an unsupported 3-cation-layer Hf0.5Zr0.5O2 (111) slab cleaved from the monoclinic P21/c phase (Hf and Zr occupying alternate planes, relaxed in-plane cell vectors, as-cleaved areas used, adsorbate-free) was studied in r2SCAN+rVV10 (remark: not checked against measurements; the k-mesh can miss a band edge), where its electron affinity (from the bulk band edge, mean of both faces) equals 3.03 eV. Within HSE06 on r2SCAN+rVV10 geometries, an unsupported 6-cation-layer HfO2 (001) slab cleaved from the monoclinic P21/c phase (adsorbate-free (1 × 2) surface unit cell) (remark: not checked against measurements; the k-mesh can miss a band edge) is found to have an electron affinity (from the bulk band edge, mean of both faces) of 3.16 eV. Within one-shot HSE06 on r2SCAN+rVV10 orbitals and geometries, an unsupported 5-cation-layer ZrO2 (-111) slab cleaved from the monoclinic P21/c phase (bare slab subjected to a biaxial strain of -1.5%) (remark: not checked against measurements; the k-mesh can miss a band edge) is found to have an electron affinity (from the bulk band edge, mean of both faces) of 2.67 eV. Within r2SCAN+rVV10, a (10-10)-cut slab of B4 (wurtzite, P63mc) AlN with 6 cationic layers and vacuum on both sides ((2×1) surface cell of 31 Å², 3 H2O adsorbed per side) (remark: not checked against measurements; some molecules are loosely bound and turn easily; sensitive to the arrangement of H; the k-mesh can miss a band edge) is found to have an electron affinity (from the bulk band edge, mean of both faces) of 1.54 eV. Within one-shot HSE06 on r2SCAN+rVV10 orbitals and geometries, a free-standing (101)-cut membrane of rutile-structured TiO2 (P42/mnm) comprising 6 cationic layers (2 × (NH in place of O) per 50 Å² on each face, 2×1 supercell) (remark: not checked against measurements; sensitive to the arrangement of H; one-shot gaps come out too wide in this compound; the k-mesh can miss a band edge) is found to have an electron affinity (from the bulk band edge, mean of both faces) of 3.48 eV.